DFT results

[HSE06 hybrid DFT] Cu2LaCaSi4 [Amm2]: DOS near EF (about ±0.4 eV) = 0.238 states/eV per atom
[DFT (PBEsol)] RuWCo2 [Pmm2], 1 + 1 superlattice: DOS near EF (about ±0.4 eV) = 0.986 states/eV per atom, spin polarisation in the vicinity of the Fermi level = 1.84 %, largest atomic spin magnetic moment = 0.121 Bohr magnetons
[r2SCAN meta-GGA] TiRbKCl5 [Pmm2], 2 + 2 superlattice: DOS near EF (about ±0.4 eV) = 0.264 states/eV per atom, spin polarisation in the vicinity of the Fermi level = 99.99 %, largest atomic spin magnetic moment = 0.874 Bohr magnetons
[r2SCAN+rVV10] PbSnTi6 [P-3], 3 + 3 superlattice: DOS near EF (about ±0.4 eV) = 1.365 states/eV per atom
[vdW-DF-cx] CaLaTe2 [P4/mmm]: DOS near EF (about ±0.4 eV) = 0.404 states/eV per atom
[OFR2] Sn4S4Se3Te [P3m1]: DOS near EF (about ±0.4 eV) = 0.170 states/eV per atom
[PBEsol+SOC] CoNiGa2 [P4/mmm], 3 + 3 superlattice: DOS near EF (about ±0.4 eV) = 0.530 states/eV per atom, largest atomic spin magnetic moment = 0.302 Bohr magnetons, maximum on-site orbital magnetic moment (absolute value) = 0.015 Bohr magnetons
[r2SCAN meta-GGA] CuIrAl4 [P4/mmm], 1 + 1 superlattice: DOS near EF (about ±0.4 eV) = 0.400 states/eV per atom
[DFT (PBEsol)] Ni3HgGa2 [P4/mmm]: DOS near EF (about ±0.4 eV) = 0.488 states/eV per atom
[vdW-DF3-opt2] Pt2Ta [Cmcm]: DOS near EF (about ±0.4 eV) = 0.447 states/eV per atom
[v2-sregTM] NiCoPt6Fe4 [P4/mmm], 1 + 1 superlattice: DOS near EF (about ±0.4 eV) = 0.843 states/eV per atom, spin polarisation in the vicinity of the Fermi level = -46.94 %, largest atomic spin magnetic moment = 3.016 Bohr magnetons
[DFT (PBEsol)] Ga2Au6CaBa [P4mm], 2 + 2 superlattice: DOS near EF (about ±0.4 eV) = 0.419 states/eV per atom
[vdW-DF2] Ni4CuAgPb2 [P21/m], 2 + 2 superlattice: DOS near EF (about ±0.4 eV) = 0.604 states/eV per atom
[r2SCAN meta-GGA] WLaN2 [P4/mmm]: DOS near EF (about ±0.4 eV) = 0.319 states/eV per atom
[mTASK] Cu3AsSe2S2 [P-42m], 2 + 2 superlattice: DOS near EF (about ±0.4 eV) = 0.338 states/eV per atom
[r2SCAN meta-GGA] Cu2LaMg [P63/mmc]: DOS near EF (about ±0.4 eV) = 0.669 states/eV per atom
[DFT-LDA] TiWTa2 [P4/mmm]: DOS near EF (about ±0.4 eV) = 1.361 states/eV per atom
[HSE06 hybrid DFT] Pt4IrCoMn2 [P4/mmm], 1 + 1 superlattice: DOS near EF (about ±0.4 eV) = 0.474 states/eV per atom, spin polarisation in the vicinity of the Fermi level = 0.15 %, largest atomic spin magnetic moment = 4.206 Bohr magnetons
[DFT-LDA] Pd2Ni2Si [Cmmm], 1 + 1 superlattice: DOS near EF (about ±0.4 eV) = 0.791 states/eV per atom
[DFT (PBEsol)] Ti4ZnGaN2 [P-6m2], 1 + 1 superlattice: DOS near EF (about ±0.4 eV) = 0.453 states/eV per atom
[rev-vdW-DF2] NbTaSe2S2 [Cm], 1 + 1 superlattice: DOS near EF (about ±0.4 eV) = 0.509 states/eV per atom
[HSE06 hybrid DFT] Sr2CoGe [R3m]: DOS near EF (about ±0.4 eV) = 0.801 states/eV per atom
[LDA (VWN)] Cu2NiCo [Imm2]: DOS near EF (about ±0.4 eV) = 1.070 states/eV per atom, spin polarisation in the vicinity of the Fermi level = -56.45 %, largest atomic spin magnetic moment = 1.467 Bohr magnetons
[r2SCAN meta-GGA] Ni4AlGaSi2Ge4 [P1], 2 + 2 superlattice: DOS near EF (about ±0.4 eV) = 0.226 states/eV per atom
[v2-sregTM] Cu2Co8WTa [P-4m2], 1 + 1 superlattice: DOS near EF (about ±0.4 eV) = 1.393 states/eV per atom
[DFT-LDA] α-molybdenum monoboride: DOS near EF (about ±0.4 eV) = 0.358 states/eV per atom
[rSCAN] TiZrLa2Ge2 [P-4m2]: DOS near EF (about ±0.4 eV) = 1.183 states/eV per atom
[r2SCAN+D3(BJ)] TaHfO4 [P2/m]: DOS near EF (about ±0.4 eV) = 0.572 states/eV per atom
[OFR2] Pb2AgMgLa4 [P4/mmm], 1 + 1 superlattice: DOS near EF (about ±0.4 eV) = 0.878 states/eV per atom
[rev-vdW-DF2] Ti2Zr2TeSSe6 [Pm], 2 + 2 superlattice: DOS near EF (about ±0.4 eV) = 0.350 states/eV per atom
[DFT (PBEsol)] Mo2Ta2Nb3 [R-3m]: DOS near EF (about ±0.4 eV) = 0.957 states/eV per atom
[HSE06 hybrid DFT] rock-salt zinc selenide: DOS near EF (about ±0.4 eV) = 0.209 states/eV per atom